Calculated properties

Calculations on In2Al4P5Bi in P3m1 with HSE06 yield a theoretical electronic band gap of 0.34 eV.
Calculations on BaLuO6I in P312 (+3% biaxial strain in the (0001) plane) with HSE06 yield a theoretical electronic band gap of 3.97 eV.
Calculations on La3CuGe3 in Imm2 (-3% biaxial strain in the (001) plane) with HISS yield a theoretical electronic band gap of 0.00 eV.
With HSE03, we obtain for TiRu5 in Cmmm a theoretical electronic band gap of 0.00 eV.
With WC, we obtain for ordered Hf0.5Ti0.5Nb4 in Cmmm a theoretical electronic band gap of 0.00 eV.
With HSE06+D3, we obtain for In2TeS4 in C2/m (-2.25% biaxial strain in the (001) plane) a theoretical electronic band gap of 1.88 eV.
With r2SCAN+D3(BJ), we obtain for WSeTe in Pm a theoretical electronic band gap of 1.14 eV.
Calculations on RhAl2In in I-4m2 with PBEsol+DMFT yield a theoretical electronic band gap of 0.00 eV.
With evGW0@PBEsol, we obtain for Al3PAs2 in P3m1 (on the lattice of Al3PSb2) a theoretical electronic band gap of 1.82 eV.
With r2SCAN+D3(BJ), we obtain for SnPtS2TeSe in C2/m (+1.2% uniaxial strain along [010]) a theoretical electronic band gap of 0.59 eV.
Calculations on Au2CrO2 in P-3m1 with HSE06 yield a theoretical electronic band gap of 0.00 eV.
Calculations on Cu3PO4 in P-3m1 with PBEsol yield a theoretical electronic band gap of 0.34 eV.
Calculations on NbO in P-6m2 with PBEsol+DMFT yield a theoretical electronic band gap of 0.00 eV. When NbO (phase not stated) is measured, the band gap is 0 eV (a metal, no gap).
Calculations on B4P3Sb in Amm2 (+1.5% uniaxial strain along [100], other dimensions held) with HSE06 yield a theoretical electronic band gap of 1.18 eV.
With B3LYP, we obtain for Hg4BeSeTe4 in R3m a theoretical electronic band gap of 0.32 eV.
Calculations on BaAuO2 in C2/m (on the lattice of CaAuO2) with HSE06 yield a theoretical electronic band gap of 2.28 eV.